Calculated properties

With HSE06@PBE, we obtain for a sheet of Cd2AsI an ionization energy of 4.61 eV.

Calculations on a sheet of WSTe (two layers, parallel, S over W) with DFT (LDA) (remark: doubtful) yield an ionization energy of 3.44 eV.

Calculations on a sheet of tin disulfide (SnS2) (two layers, parallel, S over Sn) with PBE+D3(BJ) yield an ionization energy of 6.74 eV.

With hybrid DFT (HSE06), we obtain for a sheet of GeSc2Se2Te2 (remark: doubtful) an ionization energy of 5.46 eV.

With PBE+D3, we obtain for a sheet of BiSbSe2Te (two layers, turned 180°, Se over Sb) an ionization energy of 5.29 eV.

Calculations on a sheet of gallium selenide (GaSe) (two layers, parallel, Se over a hollow) with HSE06@PBE yield an ionization energy of 5.86 eV.

Calculations on a sheet of SnSSe (two layers, turned 180°, S over S) with DFT (LDA) (remark: doubtful) yield an ionization energy of 5.92 eV.

With r2SCAN+D3(BJ), we obtain for a sheet of ordered AlSe0.5S0.5 (two layers, parallel, Se over Al) an ionization energy of 5.99 eV.

Calculations on a sheet of molybdenum diselenide (MoSe2) (two layers, turned 180°, Se over a hollow) with rev-vdW-DF2 yield an ionization energy of 5.38 eV.

With PBEsol+D3(BJ), we obtain for a sheet of Bi2SSe2 an ionization energy of 5.81 eV.

Calculations on a sheet of molybdenum ditelluride (MoTe2) with DFT-PBE yield an ionization energy of 4.87 eV.

With HSE06@PBE, we obtain for a sheet of ordered In0.5Ga0.5S (two layers, turned 180°, S over In) (remark: doubtful) an ionization energy of 6.86 eV.

With PBE+D3(BJ), we obtain for a sheet of BiSSbTe2 (two layers, parallel, Te over Te) (remark: doubtful) an ionization energy of 4.95 eV.

Calculations on a sheet of SSeW (two layers, parallel, S over W) with r2SCAN+D3(BJ)+SOC (remark: doubtful) yield an ionization energy of 4.44 eV.

Calculations on a sheet of ordered In0.5Ga0.5S0.5Se0.5 with HSE06@PBE yield an ionization energy of 6.34 eV.

With hybrid DFT (HSE06), we obtain for a sheet of WTe2 (two layers, turned 180°, Te over W) (remark: doubtful: the step to a band edge, which was taken from another method's bands, may not hold here) an ionization energy of 4.98 eV.

Calculations on a sheet of ordered In0.5Ga0.5Se (two layers, turned 180°, Se over Se) with r2SCAN+rVV10 (remark: doubtful) yield an ionization energy of 6.18 eV.

With PBE+D3(BJ), we obtain for a sheet of Sb2Se2Te (two layers, turned 180°, Se over Sb) (remark: doubtful) an ionization energy of 4.57 eV.

With DFT (LDA), we obtain for a sheet of bismuth(III) sulfide (Bi2S3) (two layers, turned 180°, S over Bi) an ionization energy of 6.34 eV.

Calculations on a sheet of tungsten diselenide (WSe2) (two layers, turned 180°, Se over a hollow) with HSE06@PBE yield an ionization energy of 5.26 eV.

With r2SCAN+D3(BJ), we obtain for a sheet of ordered GaSe0.5S0.5 (remark: doubtful) an ionization energy of 6.24 eV.

With DFT (LDA), we obtain for a sheet of cadmium iodide (CdI2) (two layers, turned 180°, I over I) an ionization energy of 6.33 eV.

Calculations on a sheet of BiGeSbTe4 (two layers, parallel, Te over Te) with r2SCAN+rVV10 (remark: doubtful) yield an ionization energy of 5.37 eV.

Calculations on a sheet of Sb2SeTe2 with hybrid DFT (HSE06) (remark: doubtful) yield an ionization energy of 5.11 eV.

Calculations on a sheet of germanium carbide (GeC) (two layers, parallel, C over Ge) with DFT-PBEsol (remark: doubtful) yield an ionization energy of 4.12 eV.

Calculations on a sheet of bismuth telluride (Bi2Te3) (two layers, turned 180°, Te over Te) with hybrid DFT (HSE06) yield an ionization energy of 5.43 eV.

With DFT (LDA), we obtain for a sheet of Ge2S5Sb2 (two layers, turned 180°, S over a deeper S) an ionization energy of 5.55 eV.

Calculations on a sheet of ordered In0.5Ga0.5Te with PBE+D4 (remark: doubtful) yield an ionization energy of 5.25 eV.

With DFT (r2SCAN), we obtain for a sheet of platinum diselenide (PtSe2) (two layers, turned 180°, Se over Se) an ionization energy of 5.63 eV.

With PBE+D3(BJ), we obtain for a sheet of gallium telluride (GaTe) an ionization energy of 5.33 eV.

With rVV10, we obtain for a sheet of SeTeW (two layers, turned 180°, Te over Se) (remark: doubtful) an ionization energy of 5.44 eV.

Calculations on a sheet of HfSSe with PBE0@PBE yield an ionization energy of 6.57 eV.